Relaxed structures from a DFT study of a Si vacancy near the interface of HfO2/SiO2 on Si(110)

They can include metastable forms and reference structures, such as a clean host or a free molecule. Learned potentials proposed many of the starting structures, and made any amorphous part.

A periodic cell (H4Hf34O130Si121, charge +1, net moment 1 μB), relaxed in r2SCAN:
289
Lattice="10.8885 0 0 0 11.549 0 -0.6497 0.8591 35.8661" pbc="T T T"
Si 2.401 5.842 0.199
Si 8.024 5.994 0.325
Si 1.179 7.901 0.349
Si 6.717 7.972 0.319
Si 2.55 9.856 0.284
Si 6.766 3.955 0.405
Si 7.909 10.036 0.39
Si 2.59 2.127 0.515
Si 1.243 0.213 0.641
Si 6.501 0.377 0.572
Si 8.111 2.044 0.579
Si 1.108 3.931 0.581
Si 3.931 5.954 2.126
Si 5.309 7.904 2.241
Si 5.357 4.057 2.333
Si 9.345 5.974 2.323
Si 10.736 7.91 2.332
Si 3.886 9.796 2.277
Si 9.343 9.852 2.329
Si 3.931 2.168 2.432
Si 5.186 0.198 2.454
Si 9.448 2.088 2.485
Si 10.705 4.048 2.499
Si 10.785 0.163 2.563
Si 2.606 5.978 4.168
Si 6.625 7.892 4.22
Si 6.646 0.174 4.301
Si 2.55 2.144 4.334
Si 7.997 2.103 4.327
Si 6.668 4.057 4.289
Si 8.011 5.988 4.26
Si 1.201 7.885 4.265
Si 2.576 9.791 4.27
Si 8.009 9.804 4.277
Si 1.218 4.08 4.362
Si 1.251 0.176 4.453
Si 5.295 0.185 6.218
Si 3.941 2.115 6.222
Si 5.3 4.043 6.205
Si 3.934 5.971 6.153
Si 9.369 5.981 6.187
Si 5.294 7.894 6.163
Si 10.75 7.887 6.209
Si 3.936 9.811 6.21
Si 9.373 9.807 6.225
Si 9.378 2.109 6.256
Si 10.725 4.053 6.273
Si 10.742 0.181 6.363
Si 2.574 2.102 8.141
Si 6.67 4.034 8.127
Si 2.573 5.95 8.107
Si 8.001 5.98 8.092
Si 1.235 7.899 8.126
Si 6.632 7.898 8.092
Si 6.648 11.736 8.144
Si 8.032 2.101 8.193
Si 1.219 4.025 8.186
Si 2.581 9.823 8.164
Si 8.017 9.816 8.163
Si 1.212 11.73 8.327
Si 9.453 5.98 9.93
Si 5.315 4.021 10.045
Si -0.125 7.916 10.041
Si 5.22 7.871 9.978
Si 3.921 2.125 10.054
Si 9.443 2.084 10.117
Si -0.147 4.049 10.117
Si 3.909 5.911 10.063
Si 3.894 9.821 10.131
Si 9.394 9.835 10.104
Si 5.268 11.731 10.052
Si -0.104 11.723 10.36
Si 6.849 4.015 11.843
Si 8.113 5.953 11.792
Si 6.693 7.793 11.765
Si 2.451 2.21 11.898
Si 1.271 7.854 11.935
Si 8.061 2.024 12.006
Si 2.563 5.925 12.027
Si 7.946 9.783 11.961
Si 6.612 11.747 11.966
Si 2.563 9.813 12.139
Si 1.056 4.06 12.153
Si 1.319 11.796 12.393
Si 3.889 2.374 13.646
Si 5.421 4.11 13.593
Si 5.117 0.414 13.741
Si 5.441 7.912 13.672
Si 9.244 5.927 13.812
Si 4.073 5.988 13.832
Si -0.039 7.652 13.823
Si 9.308 9.363 13.831
Si 4.192 9.82 13.85
O 1.064 0.503 14.067
Si 9.077 2.027 14.132
Si 10.51 3.965 14.165
H 8.284 6.129 14.931
O 6.476 8.188 14.912
H 5.804 0.798 14.978
O 3.308 2.82 15.157
O 5.671 3.992 15.262
O 3.519 5.499 15.333
O 0.759 7.687 15.274
O 8.224 1.44 15.393
O 8.752 9.225 15.352
O 4.045 9.396 15.457
O 0.31 4.238 15.641
Si 1.224 11.64 15.641
O 0.427 10.227 15.751
Si 4.132 4.062 15.887
Si 7.225 9.159 15.952
O 6.835 10.736 16.018
O 2.726 11.398 16.224
Si 0.774 8.803 16.446
Si 7.572 0.52 16.616
O 0.594 1.134 16.691
Si 3.367 10.002 16.779
Si -0.072 4.455 17.196
O 2.2 8.945 17.182
O 9.471 5.352 17.381
O 7.047 8.489 17.374
O 6.491 1.361 17.495
O 4.078 3.943 17.464
O -0.289 8.478 17.594
O 8.768 11.585 17.581
O 10.494 3.06 17.933
O 1.145 5.205 17.955
O 4.318 10.147 18.075
Si 0.564 1.783 18.182
O 7.051 5.89 18.596
Si 8.639 5.754 18.694
O 1.971 2.207 18.89
Si 6.466 1.799 19.078
O 8.98 7.335 19.113
Si 10.423 8.115 19.147
Hf 6.81 7.921 19.219
O 7.256 3.17 19.281
O -0.041 0.851 19.409
Hf 3.6 3.717 19.351
Si 1.268 5.631 19.542
Hf 9.09 11.137 19.477
O 4.731 7.998 19.602
Si 4.162 9.575 19.613
O 4.96 2.052 19.72
O 0.639 7.116 19.736
O 2.847 5.645 19.84
O 7.685 9.625 19.845
O 7.237 0.624 19.936
O 10.322 9.468 20.018
O 8.952 4.98 20.079
O 2.674 9.829 20.146
O 0.546 4.514 20.438
O 4.979 4.753 20.495
Hf 6.958 4.532 20.704
O 5.203 10.212 20.67
Hf 1.579 1.392 21.005
O 6.636 6.702 20.984
O 2.92 2.927 21.092
Hf 4.416 6.64 21.375
O 9 11.324 21.506
Hf 6.879 10.783 21.582
O 3.144 12.018 21.772
Hf 10.064 4.712 21.914
Hf 4.542 2.106 21.961
O 6.361 3.044 22.029
O 3.027 7.961 21.997
O 0.676 11.181 21.961
O 9.511 7.397 22.059
Hf 9.949 9.414 22.216
Hf 2.44 9.983 22.155
O 8.027 5.027 22.516
O 7.761 9.192 22.526
O 5.625 12.02 22.612
O 9.431 2.905 22.655
O 0.991 2.122 22.767
O 3.384 5.579 22.778
Hf 7.687 7.114 22.807
O 0.506 5.542 23.006
O 0.893 8.769 22.958
O 5.565 7.419 23.07
Hf 10.104 0.889 23.212
Hf 1.753 6.978 23.47
O 3.728 2.897 23.686
Hf 7.553 2.935 23.731
O 3.763 10.015 23.748
O 8.208 1.011 23.875
O 9.727 10.492 23.863
O 5.965 4.696 24.428
Hf 3.999 4.839 24.523
Hf 4.868 8.494 24.616
O 6.28 10.128 24.603
Hf 4.959 11.687 24.57
Hf 1.876 2.29 24.71
O 8.313 6.767 24.745
O 6.023 1.892 24.786
O 3.318 7.113 24.826
O 0.163 1.143 24.988
O 3.114 0.783 25.236
O 2.063 4.271 25.252
O 0.66 6.814 25.371
Hf 8.261 10.545 25.419
O 7.944 3.534 25.631
Hf 7.138 5.454 26.013
O 5.844 7.085 25.989
O 9.728 9.255 26.012
Hf 9.78 7.367 26.131
O 8.848 12.046 26.483
O 3.878 5.407 26.641
O 4.489 9.236 26.593
O 5.257 11.806 26.626
Hf 6.441 2.346 26.735
Hf 1.736 5.666 26.798
O 1.572 2.048 26.868
Hf -0.125 12.067 27.048
O 7.35 9.813 27.065
O 4.394 2.563 27.187
O 8.565 6.148 27.326
Hf 3.234 0.802 27.4
O 6.217 4.28 27.395
O 1.719 10.84 27.369
Hf 4.437 7.334 27.458
O 0.126 4.675 27.57
O 2.424 7.538 27.607
Hf 5.705 10.2 27.916
O -0.158 7.437 27.998
Hf 1.103 9.048 28.275
Hf 4.386 4.173 28.427
O 6.805 1.664 28.525
O -0.447 1.752 28.486
O 2.447 4.549 28.466
O -0.512 10.464 28.497
Hf 1.017 3.045 28.698
O 5.329 8.5 28.937
Hf 9.754 5.68 28.984
O 4.887 6.055 29.027
O 4.274 11.434 29.004
O 2.614 1.831 29.251
O 8.243 4.616 29.727
O 8.021 11.298 29.651
Si 9.486 10.643 29.852
Si 7.294 1.163 29.969
O 0.185 4.344 30.134
O 1.719 8.973 30.089
O 4.651 3.289 30.334
O 9.182 9.174 30.355
Hf 4.083 1.133 30.585
Hf 5.338 7.216 30.64
O 8.327 2.185 30.652
O 9.725 6.74 30.66
O 6.008 0.909 30.91
O -0.511 11.48 30.906
Si 8.159 3.742 31.078
O 7.204 7.534 31.058
Si 8.766 7.897 31.225
O 3.975 8.399 31.382
Si 2.381 8.492 31.506
O 0.414 2.311 31.639
Si 0.042 3.898 31.706
Si 5.172 4.044 31.729
O 4.803 5.592 31.715
O 6.772 3.905 31.884
O 1.78 7.045 31.925
O 9.379 4.088 32.114
O 3.275 11.784 32.136
Si -0.237 0.902 32.151
O 1.096 4.654 32.672
O 1.984 9.514 32.686
O 8.985 8.321 32.776
O 4.425 3.114 32.856
O 9.29 1.138 32.988
O 0.846 11.793 33.14
Si 1.282 6.19 33.191
Si 2.267 11.033 33.158
O -0.184 6.614 33.699
Si 9.576 7.674 34.109
Si 4.36 3.061 34.483
O 2.269 6.395 34.49
Si 8.968 1.152 34.561
O 2.738 10.949 34.726
O 8.42 6.885 34.923
O 8.174 11.33 34.943
O 5.043 1.693 35.048
O 8.153 2.496 34.983
O 2.817 3.062 34.975
O 5.119 4.407 35.006
O -0.635 8.827 35.032
H 5.156 8.809 35.001
O -0.524 1.23 35.335
H -0.498 4.609 35.319

A periodic cell (H4Hf34O130Si121, charge +3, net moment 1 μB), relaxed in r2SCAN:
289
Lattice="10.8885 0 0 0 11.549 0 -0.6497 0.8591 35.8661" pbc="T T T"
Si 2.392 5.837 0.166
Si 8.018 5.996 0.291
Si 1.147 7.919 0.327
Si 6.675 7.975 0.294
Si 2.559 9.859 0.252
Si 6.731 3.961 0.381
Si 7.886 10.034 0.367
Si 6.46 0.391 0.546
Si 8.104 2.04 0.547
Si 2.57 2.132 0.465
Si 1.061 3.937 0.541
Si 1.209 0.211 0.632
Si 3.896 5.964 2.108
Si 5.287 7.902 2.223
Si 5.335 4.057 2.311
Si 9.313 5.987 2.301
Si 10.719 7.913 2.314
Si 3.854 9.809 2.261
Si 9.314 9.866 2.308
Si 5.163 0.203 2.439
Si 3.888 2.182 2.397
Si 9.419 2.097 2.465
Si 10.69 4.051 2.475
Si 10.772 0.164 2.57
Si 2.585 5.987 4.152
Si 7.98 5.993 4.239
Si 1.17 7.896 4.249
Si 6.594 7.91 4.205
Si 6.611 0.191 4.289
Si 2.522 2.149 4.311
Si 7.974 2.107 4.308
Si 1.191 4.096 4.345
Si 6.637 4.065 4.266
Si 2.546 9.798 4.25
Si 7.982 9.817 4.256
Si 1.221 0.19 4.472
Si 3.909 5.986 6.14
Si 5.259 0.196 6.209
Si 3.902 2.128 6.202
Si 9.349 2.119 6.239
Si 5.27 4.047 6.179
Si 10.691 4.061 6.25
Si 9.335 5.995 6.166
Si 5.268 7.911 6.151
Si 10.712 7.899 6.182
Si 3.897 9.829 6.189
Si 9.341 9.825 6.205
Si 10.712 0.189 6.393
Si 6.615 0.203 8.133
Si 2.516 2.12 8.113
Si 6.654 4.038 8.084
Si 2.53 5.968 8.081
Si 7.962 5.987 8.073
Si 1.182 7.907 8.102
Si 6.618 7.927 8.073
Si 2.532 9.827 8.134
Si 8.008 9.847 8.15
Si 8.021 2.097 8.181
Si 1.169 4.054 8.171
Si 1.177 11.747 8.386
Si 9.356 5.996 9.944
Si 3.904 2.134 9.984
Si 5.28 4.049 9.983
Si 3.869 5.933 10.027
Si 5.21 7.862 9.961
Si 10.695 7.915 9.999
Si 9.4 2.089 10.129
Si 10.671 4.068 10.09
Si 3.871 9.822 10.068
Si 9.37 9.872 10.11
Si 5.244 11.732 10.054
Si -0.083 11.738 10.527
Si 2.507 2.491 11.832
Si 6.767 4.02 11.787
Si 8.036 5.968 11.845
Si 6.661 7.851 11.755
Si 1.164 7.813 11.905
Si 8.002 2.076 11.995
Si 2.549 5.929 12.006
Si 2.572 9.648 12.029
Si 7.959 9.788 11.981
Si 6.609 11.751 11.95
Si 0.926 4.137 12.155
Si -0.154 11.719 13.293
Si 5.291 4.075 13.512
Si 5.103 0.392 13.727
Si 3.716 2.231 13.68
Si 5.416 7.922 13.675
Si -0.122 7.707 13.828
Si 9.497 9.654 13.78
Si 4.066 9.861 13.816
Si 4.008 5.998 13.854
Si 9.202 5.953 13.863
Si 9.189 1.887 14.02
Si 10.413 3.967 14.187
O 1.19 0.439 14.266
O 6.462 8.352 14.838
H 5.701 0.753 15.014
H 8.218 6.159 14.96
O 3.182 2.766 15.148
O 5.545 3.861 15.148
O 0.794 7.727 15.208
O 8.29 1.373 15.301
O 3.46 5.442 15.318
O 8.804 9.407 15.253
O 3.947 9.378 15.383
O 0.272 4.21 15.629
Si 4.048 3.993 15.878
Si 7.315 9.236 15.913
O 0.483 10.214 15.944
Si 1.298 11.609 15.864
O 6.84 10.784 16.047
O 2.802 11.365 16.407
Si 0.836 8.726 16.488
Si 7.653 0.55 16.6
O 0.646 1.159 16.804
Si 3.42 9.914 16.824
Si -0.088 4.466 17.195
O 2.281 8.822 17.2
O 9.448 5.352 17.34
O 7.186 8.462 17.287
O 4.062 3.879 17.439
O 6.587 1.427 17.463
O -0.225 8.315 17.595
O 8.846 11.608 17.559
O 1.122 5.244 17.925
O 10.49 3.088 17.961
O 4.44 10.022 18.055
Si 0.575 1.842 18.274
O 7.07 5.892 18.569
Si 8.655 5.746 18.683
O 1.995 2.258 18.939
Si 6.531 1.818 19.066
O 9.002 7.322 19.125
Hf 6.86 7.926 19.168
Si 10.459 8.071 19.173
O 7.314 3.189 19.285
Hf 3.661 3.716 19.38
O -0.023 0.9 19.48
Si 1.295 5.601 19.532
Hf 9.134 11.138 19.467
O 4.787 7.957 19.604
Si 4.223 9.529 19.625
O 5.024 2.057 19.708
O 2.877 5.614 19.791
O 0.659 7.075 19.796
O 7.724 9.629 19.797
O 7.286 0.623 19.905
O 10.373 9.465 19.977
O 9.001 4.978 20.06
O 2.733 9.829 20.117
O 0.593 4.458 20.414
O 5.035 4.776 20.497
Hf 7.012 4.541 20.715
O 5.252 10.182 20.675
Hf 1.63 1.411 21.037
O 6.719 6.724 20.959
O 2.996 2.937 21.111
Hf 4.498 6.654 21.399
O 9.047 11.319 21.491
Hf 6.93 10.78 21.569
O 3.2 12.021 21.777
Hf 10.121 4.681 21.898
Hf 4.606 2.102 21.982
O 6.416 3.048 22.028
O 9.578 7.429 22.049
O 3.093 7.969 21.984
O 0.731 11.189 21.961
Hf 2.505 9.988 22.144
Hf 10.014 9.43 22.206
O 8.095 5.036 22.506
O 7.806 9.201 22.502
O 9.475 2.888 22.646
O 5.687 12.009 22.609
O 1.04 2.14 22.783
O 3.431 5.582 22.769
Hf 7.761 7.13 22.785
O 0.959 8.781 22.944
O 0.554 5.543 22.975
O 5.627 7.411 23.061
Hf 10.152 0.887 23.219
Hf 1.8 6.98 23.451
O 3.778 2.895 23.694
Hf 7.605 2.927 23.732
O 3.822 10.016 23.739
O 8.261 1.004 23.885
O 9.771 10.486 23.858
O 6.011 4.698 24.415
Hf 4.044 4.844 24.517
Hf 4.922 8.49 24.609
O 6.336 10.12 24.607
Hf 5.016 11.677 24.572
Hf 1.929 2.29 24.718
O 8.358 6.793 24.734
O 6.07 1.891 24.776
O 3.364 7.117 24.811
O 0.21 1.138 24.991
O 3.168 0.775 25.238
O 2.106 4.275 25.248
O 0.7 6.816 25.352
Hf 8.313 10.543 25.424
O 7.991 3.536 25.625
Hf 7.185 5.461 25.991
O 5.884 7.085 25.982
O 9.805 9.277 26.026
Hf 9.826 7.383 26.116
O 8.883 12.049 26.492
O 3.914 5.416 26.634
O 4.54 9.24 26.585
O 5.321 11.809 26.628
Hf 6.488 2.352 26.726
Hf 1.772 5.675 26.787
O 1.618 2.046 26.863
Hf -0.085 12.063 27.046
O 7.406 9.791 27.065
O 4.433 2.562 27.171
O 8.61 6.155 27.31
Hf 3.281 0.798 27.39
O 6.254 4.292 27.371
Hf 4.478 7.339 27.449
O 1.76 10.841 27.367
O 0.162 4.671 27.56
O 2.466 7.549 27.598
Hf 5.761 10.197 27.906
O -0.108 7.427 27.987
Hf 1.142 9.051 28.259
Hf 4.423 4.179 28.397
O -0.398 1.744 28.493
O 6.833 1.705 28.535
O 2.484 4.558 28.457
O -0.474 10.462 28.498
Hf 1.06 3.049 28.674
O 5.36 8.507 28.941
Hf 9.791 5.681 28.957
O 4.922 6.057 29.022
O 4.322 11.434 29
O 2.655 1.833 29.244
O 8.049 11.32 29.634
O 8.275 4.628 29.721
Si 9.504 10.643 29.834
Si 7.323 1.183 29.967
O 0.218 4.334 30.13
O 1.745 8.988 30.085
O 4.687 3.292 30.312
O 9.165 9.177 30.328
Hf 4.119 1.135 30.563
O 9.766 6.745 30.645
Hf 5.359 7.221 30.625
O 8.361 2.196 30.662
O 6.043 0.924 30.918
O -0.493 11.458 30.915
Si 8.184 3.757 31.069
O 7.227 7.504 31.065
Si 8.785 7.888 31.189
O 3.997 8.398 31.395
Si 2.404 8.507 31.494
O 0.432 2.31 31.666
Si 0.059 3.897 31.694
Si 5.197 4.056 31.695
O 4.813 5.597 31.714
O 6.795 3.917 31.881
O 1.783 7.066 31.925
Si -0.222 0.897 32.139
O 9.401 4.1 32.116
O 3.286 11.811 32.136
O 1.103 4.66 32.678
O 9.013 8.325 32.746
O 2.008 9.522 32.69
O 4.436 3.121 32.828
O 9.296 1.13 32.978
Si 2.277 11.048 33.132
Si 1.291 6.197 33.169
O 0.846 11.795 33.162
O -0.158 6.624 33.741
Si 9.578 7.68 34.077
Si 4.34 3.065 34.434
Si 8.935 1.142 34.525
O 2.284 6.397 34.485
O 2.748 10.969 34.722
O 2.795 3.068 34.94
O 8.41 6.899 34.901
O 8.101 11.341 34.906
O 5.012 1.7 35.034
O 8.137 2.498 34.961
O 5.093 4.402 34.998
H 5.115 8.802 34.978
O 10.22 8.838 35.031
H -0.553 4.589 35.291
O -0.593 1.171 35.372

A periodic cell (H4Hf34O130Si121, charge +4), relaxed in r2SCAN:
289
Lattice="10.8885 0 0 0 11.549 0 -0.6497 0.8591 35.8661" pbc="T T T"
Si 2.398 5.826 0.151
Si 2.573 9.853 0.24
Si 8.025 5.985 0.286
Si 1.133 7.925 0.323
Si 6.662 7.969 0.287
Si 2.571 2.127 0.444
Si 6.719 3.957 0.379
Si 7.883 10.023 0.36
Si 6.446 0.393 0.537
Si 8.109 2.029 0.539
Si 1.042 3.934 0.523
Si 1.194 0.206 0.628
Si 3.884 5.966 2.106
Si 5.288 7.893 2.22
Si 5.334 4.05 2.311
Si 9.306 5.99 2.302
Si 10.722 7.908 2.317
Si 3.843 9.813 2.263
Si 9.304 9.87 2.306
Si 5.164 0.196 2.437
Si 3.873 2.185 2.387
Si 9.412 2.1 2.464
Si 10.698 4.043 2.471
Si 10.776 0.155 2.575
Si 2.584 5.986 4.152
Si 7.98 5.988 4.24
Si 6.584 7.916 4.207
Si 6.601 0.197 4.292
Si 2.523 2.143 4.31
Si 7.975 2.104 4.311
Si 1.189 4.101 4.346
Si 6.628 4.069 4.27
Si 1.162 7.901 4.255
Si 2.544 9.793 4.254
Si 7.981 9.816 4.256
Si 1.211 0.195 4.483
Si 3.902 5.992 6.143
Si 5.256 0.197 6.216
Si 3.895 2.135 6.208
Si 9.345 2.124 6.246
Si 5.265 4.049 6.184
Si 9.329 6 6.171
Si 5.262 7.912 6.153
Si 10.708 7.901 6.189
Si 3.889 9.836 6.199
Si 9.333 9.832 6.212
Si 10.691 4.061 6.251
Si 10.709 0.189 6.405
Si 6.609 0.21 8.143
Si 2.51 2.121 8.12
Si 6.647 4.046 8.089
Si 2.526 5.97 8.087
Si 7.96 5.991 8.077
Si 1.176 7.912 8.109
Si 6.611 7.932 8.079
Si 2.525 9.831 8.145
Si 8.015 2.104 8.187
Si 1.163 4.06 8.177
Si 8.001 9.849 8.156
Si 1.167 0.203 8.399
Si 3.899 2.143 9.991
Si 5.275 4.055 9.985
Si 3.863 5.938 10.034
Si 9.35 6.004 9.953
Si 5.204 7.866 9.963
Si 10.689 7.923 10.007
Si 9.393 2.097 10.134
Si 10.666 4.074 10.096
Si 3.869 9.825 10.076
Si 9.363 9.882 10.117
Si 5.238 11.737 10.064
Si -0.093 11.748 10.528
Si 2.5 2.498 11.838
Si 6.759 4.023 11.791
Si 6.656 7.856 11.756
Si 8.028 5.971 11.855
Si 1.155 7.817 11.914
Si 7.998 2.083 12.001
Si 2.539 5.935 12.012
Si 7.954 9.792 11.99
Si 6.606 11.758 11.959
Si 2.585 9.636 12.051
Si 0.918 4.145 12.161
Si -0.159 11.726 13.307
Si 5.271 4.079 13.506
Si 5.108 0.405 13.743
Si 3.694 2.221 13.688
Si 5.411 7.918 13.679
Si -0.128 7.705 13.84
Si 9.497 9.655 13.792
Si 4.07 9.876 13.836
Si 3.995 6.002 13.862
Si 9.192 5.956 13.874
Si 9.184 1.894 14.03
Si 10.407 3.972 14.197
O 1.188 0.445 14.265
O 6.47 8.362 14.819
H 5.701 0.786 15.026
H 8.203 6.162 14.967
O 3.162 2.767 15.146
O 5.525 3.85 15.134
O 0.796 7.718 15.21
O 8.284 1.373 15.299
O 3.449 5.439 15.319
O 8.803 9.407 15.258
O 3.967 9.371 15.391
O 0.275 4.215 15.628
Si 4.034 3.988 15.883
Si 7.31 9.239 15.917
O 0.491 10.205 15.926
Si 1.301 11.604 15.866
O 6.834 10.787 16.032
O 2.811 11.358 16.391
Si 0.839 8.722 16.491
Si 7.648 0.548 16.605
O 0.648 1.15 16.805
Si 3.427 9.912 16.832
Si -0.087 4.467 17.2
O 2.287 8.819 17.194
O 9.448 5.351 17.334
O 7.171 8.457 17.281
O 4.06 3.872 17.438
O 6.583 1.426 17.461
O -0.224 8.321 17.594
O 8.845 11.6 17.551
O 1.125 5.246 17.922
O 10.492 3.083 17.951
O 4.444 10.027 18.06
Si 0.577 1.839 18.276
O 7.07 5.893 18.56
Si 8.654 5.746 18.679
O 1.996 2.254 18.936
Si 6.529 1.817 19.068
O 9.002 7.322 19.117
Hf 6.858 7.922 19.173
Si 10.458 8.071 19.174
O 7.314 3.188 19.279
Hf 3.662 3.717 19.388
O -0.025 0.897 19.477
Si 1.298 5.603 19.531
Hf 9.132 11.136 19.468
O 4.786 7.957 19.601
Si 4.224 9.529 19.631
O 5.023 2.055 19.707
O 2.88 5.615 19.788
O 0.662 7.077 19.791
O 7.723 9.628 19.79
O 7.285 0.62 19.901
O 10.373 9.466 19.976
O 9.002 4.976 20.055
O 2.733 9.831 20.117
O 0.595 4.457 20.409
O 5.038 4.775 20.497
Hf 7.014 4.537 20.714
O 5.254 10.178 20.682
Hf 1.632 1.406 21.037
O 6.723 6.723 20.955
O 2.996 2.936 21.111
Hf 4.5 6.654 21.4
O 9.047 11.318 21.488
Hf 6.933 10.779 21.572
O 3.202 12.02 21.778
Hf 10.124 4.679 21.896
Hf 4.609 2.1 21.982
O 6.42 3.046 22.025
O 9.582 7.428 22.043
O 3.096 7.969 21.984
O 0.732 11.187 21.96
Hf 2.507 9.987 22.146
Hf 10.017 9.429 22.205
O 8.099 5.035 22.502
O 7.81 9.198 22.498
O 9.477 2.885 22.644
O 5.691 12.01 22.609
O 1.042 2.14 22.781
O 3.433 5.58 22.766
Hf 7.766 7.128 22.783
O 0.962 8.779 22.944
O 0.557 5.541 22.972
O 5.631 7.408 23.058
Hf 10.155 0.886 23.219
Hf 1.802 6.978 23.45
O 3.782 2.895 23.692
Hf 7.609 2.925 23.73
O 3.826 10.015 23.739
O 8.263 1.001 23.885
O 9.771 10.483 23.856
O 6.017 4.698 24.411
Hf 4.05 4.843 24.512
Hf 4.926 8.488 24.605
O 6.341 10.119 24.605
Hf 5.02 11.675 24.569
Hf 1.932 2.291 24.713
O 8.364 6.797 24.732
O 6.074 1.891 24.777
O 3.367 7.114 24.811
O 0.213 1.137 24.989
O 3.172 0.776 25.235
O 2.111 4.275 25.246
O 0.702 6.818 25.352
Hf 8.318 10.545 25.422
O 7.998 3.535 25.623
Hf 7.191 5.46 25.986
O 5.889 7.084 25.98
O 9.816 9.285 26.029
Hf 9.829 7.39 26.115
O 8.883 12.052 26.494
O 3.92 5.415 26.631
O 4.545 9.237 26.581
O 5.324 11.806 26.626
Hf 6.5 2.35 26.724
Hf 1.777 5.677 26.78
O 1.623 2.046 26.859
Hf -0.083 12.062 27.041
O 7.413 9.789 27.066
O 4.442 2.558 27.17
O 8.615 6.158 27.309
Hf 3.286 0.797 27.382
O 6.261 4.29 27.368
Hf 4.483 7.337 27.445
O 1.765 10.84 27.363
O 0.165 4.673 27.557
O 2.471 7.549 27.596
Hf 5.765 10.196 27.898
O -0.105 7.429 27.989
Hf 1.15 9.052 28.252
Hf 4.428 4.18 28.384
O -0.39 1.741 28.494
O 6.84 1.698 28.535
O 2.488 4.561 28.453
O -0.466 10.462 28.498
Hf 1.067 3.048 28.661
Hf 9.798 5.682 28.947
O 5.358 8.509 28.942
O 4.93 6.057 29.02
O 4.327 11.433 28.998
O 2.661 1.835 29.242
O 8.063 11.32 29.648
O 8.281 4.631 29.721
Si 9.518 10.644 29.834
Si 7.332 1.182 29.968
O 0.225 4.327 30.129
O 1.756 8.998 30.083
O 4.697 3.294 30.304
O 9.186 9.179 30.337
Hf 4.128 1.137 30.55
O 9.777 6.738 30.649
Hf 5.366 7.225 30.615
O 8.369 2.197 30.666
O 6.05 0.929 30.921
O -0.472 11.456 30.916
Si 8.19 3.76 31.065
O 7.234 7.506 31.059
Si 8.793 7.883 31.178
O 4.004 8.395 31.406
Si 2.413 8.515 31.488
O 0.443 2.312 31.688
Si 0.063 3.897 31.689
Si 5.207 4.062 31.679
O 4.819 5.601 31.715
O 6.802 3.919 31.884
O 1.779 7.079 31.926
Si -0.21 0.896 32.136
O 9.407 4.1 32.12
O 3.289 11.825 32.139
O 1.104 4.663 32.681
O 9.016 8.315 32.744
O 2.018 9.526 32.694
O 4.442 3.125 32.817
O 9.3 1.121 32.973
Si 2.282 11.055 33.12
Si 1.296 6.199 33.158
O 0.847 11.795 33.178
O -0.141 6.625 33.771
Si 9.578 7.673 34.069
Si 4.338 3.061 34.413
Si 8.923 1.132 34.509
O 2.296 6.396 34.482
O 2.757 10.976 34.722
O 2.792 3.066 34.927
O 8.411 6.89 34.901
O 8.064 11.344 34.89
O 5.003 1.696 35.029
O 8.14 2.496 34.956
O 5.089 4.391 35.002
H 5.107 8.778 34.968
O 10.202 8.835 35.039
H -0.572 4.563 35.28
O -0.622 1.126 35.388
